nickel(II) telluride in P4/nmm
functional: r2SCAN+rVV10
E_exf per unit area: 34.6 meV Å⁻²
exfoliation energy E_exf (dispersion term omitted): 17.0 meV Å⁻²

CaV₂O₁₀P₂ in Fdd2
functional: r2SCAN+U
shear elastic modulus: 74 GPa
Young's modulus: 185 GPa